Calculated properties

According to PBEsol, ordered In0.5Ga0.5P (space group Pmc21) has a mean atomic volume of 22.6 Å^3/atom.
At the HSE12s level, Sc2Pd2AgAu (space group Amm2) shows a mean atomic volume of 17.8 Å^3/atom.
According to r2SCAN+D3(BJ), Mg2AsP7 (space group P1) (-1% biaxial strain in the (001) plane) has a mean atomic volume of 19.5 Å^3/atom.
At the SevenNet-0 (machine-learned potential) level, ZrBaSb2O8 (space group P-3m1) shows a mean atomic volume of 18.8 Å^3/atom.